{"compound": "Ge dangling bond (backed by two Si and one Ge) with added NH2 near the interface of SiO2 on relaxed Si0.25Ge0.75(001)", "system": "at a depth of 1.4 Å in the Si0.25Ge0.75 from interface 1", "method": "DFT-HSE06", "remark": "one site in one model; shallow levels aren't counted; a lower structure may be missing; the passivant also bonds to other atoms; its depth differs with its charge", "stable charge across the gap of Si0.25Ge0.75 [e]": 0.00}